Computed values

Crystal; Space group; System; Method; Remark; Result
Ga1 Na1 O1 Te1; R3m, No. 160; pressurized to 2 GPa; DFT-LDA; doubtful; mean carrier speed at the Fermi energy 4.422 10⁵ m/s
B3 In2 P5; Imm2, No. 44; -; r2SCAN meta-GGA; -; formation energy -0.10 eV per atom